First-principles data

hexagonal Sb2Te, substitutional phosphorus impurity at the tellurium site (P_Te) (6-fold site), substituted fraction x = 1/12 by HSEsol -> density of states within about 0.4 eV of the Fermi energy 0.133 states/eV per atom
NbRu3Si2 (P4/mmm, tetragonal), substitutional molybdenum impurity at the niobium site (Mo_Nb), substituted fraction x = 1/4 by SOGGA (remark: doubtful: it includes the strain energy of another functional's geometry) -> energy of substitution 0.43 eV
Cu4In (C2/c, monoclinic) by HISS -> density of states within about 0.4 eV of the Fermi energy 0.220 states/eV per atom
L12 VPd3 by LDA -> density of states within about 0.4 eV of the Fermi energy 1.047 states/eV per atom, spin polarisation in the vicinity of the Fermi level 73.20 %, maximum site-projected spin moment 1.383 μ_B
double perovskite MgLa2GeO6, substitutional antimony impurity at the magnesium site (Sb_Mg), substituted fraction x = 1/7 by PBEsol -> cell spin magnetic moment 1 μ_B, maximum site-projected spin moment 0.138 μ_B
TiVS2 (P-31m, trigonal) by WC -> density of states within about 0.4 eV of the Fermi energy 0.758 states/eV per atom
In6Ga2PtO8 (Fm-3m, cubic), substitutional cadmium impurity at the indium site (Cd_In), substituted fraction x = 1/12 by LC-ωPBE -> calculated maximum bandgap in the neighbourhood of the Fermi energy 4.698 eV, cell spin magnetic moment 1 μ_B, maximum site-projected spin moment 0.083 μ_B
Hg3Zn3SeS3Te2 (Cm, monoclinic) by PET-OMat-S (machine-learned potential) -> volume 27.2 Å^3/atom
FeMoO4Cl (P4/nmm, tetragonal) by HSE03 (remark: not the ground state) -> maximum site-projected spin moment 4.169 μ_B
Al5P2As2Sb (Cm, monoclinic) by r²SCAN -> lattice constant a 6.967 Å, unit cell dimension b 4.023 Å, length of lattice vector c 16.64 Å
NaLi3PtO4 (Cm, monoclinic) by r2SCAN+rVV10 (remark: doubtful: a missing or small moment may come from starting with too little spin, or none) -> density of states within about 0.4 eV of the Fermi energy 0.676 states/eV per atom
Pt5AlSi (P4/mmm, tetragonal), substitutional cadmium impurity at the aluminum site (Cd_Al), substituted fraction x = 1/4 by r2SCAN+SOC -> density of states within about 0.4 eV of the Fermi energy 0.467 states/eV per atom
V5Se4 (I4/m, tetragonal), (101)-oriented surface, film thickness 12.3 Å by r2SCAN+SOC (remark: doubtful: the cells may differ in a second way, such as a distortion that only some of them made, so their differences needn't come from the stated change) -> vacuum work function 3.98 eV
TiTaMo4 (Cmmm, orthorhombic) by PET-OMat-S (machine-learned potential) (remark: without LO-TO splitting) -> highest-frequency Γ mode without LO–TO splitting 261 cm⁻¹
Ca4Ir2Rh2AlGa (C2, monoclinic) by HSE06 -> calculated Eg 0.00 eV
Sc3GaN4 (Cmmm, orthorhombic) by r²SCAN -> lattice constant a 6.233 Å, unit cell dimension b 8.995 Å, length of lattice vector c 3.142 Å
Ga6Te5Se, substitutional tin impurity at the gallium site (Sn_Ga) (site 2 of 6) in a sheet, substituted fraction x = 1/18 by MACE-MPA-0 (machine-learned potential) -> energy of substitution 0.59 eV
As2SO2 (C2) by rev-vdW-DF2 -> formation energy -0.86 eV per atom
WNiRu3 (Cm) by PBEsol -> volume 13.3 Å^3/atom
SrRu2IrGa4 (R-3m, rhombohedral), substitutional platinum impurity at the iridium site (Pt_Ir), substituted fraction x = 1/4 by SCAN+rVV10 -> density of states within about 0.4 eV of the Fermi energy 0.480 states/eV per atom
Mg4AuZn3 (R-3m, rhombohedral), (10-10)-oriented surface, film thickness 5.3 Å by PBEsol -> density of states within about 0.2 eV of the Fermi energy 0.427 states/eV per atom
Sc2ZnAl3 (Pmm2, orthorhombic), neutral scandium monovacancy (V_Sc) (next to 10 Al, 2 Sc and 2 Zn), pure-element reservoirs, 36-atom supercell by SevenNet-l3i5 (machine-learned potential) -> formation energy 2.59 eV
Hf3TaS4Se4 (Cm, monoclinic), neutral antisite selenium on the sulfur sublattice (Se_S) (site 2 of 4), 24-atom simulation cell by rev-vdW-DF2 -> density of states within about 0.4 eV of the Fermi energy 0.284 states/eV per atom
Mg3Rh2Zn4 (C2/m, monoclinic) by optB88-vdW -> calculated Eg 0.00 eV